When TlIn4Br3I2 (C2/m) is calculated with r2SCAN, the mean Tl–neighbor distance (6 nearest neighbors) is 3.454 Å and the mean In–neighbor distance (6 nearest neighbors) is 3.410 Å.

When Cs3TlIn2O6 (C2/m) is calculated with r2SCAN, the mean Tl–neighbor distance (6 nearest neighbors) is 2.351 Å and the mean In–neighbor distance (6 nearest neighbors) is 2.256 Å.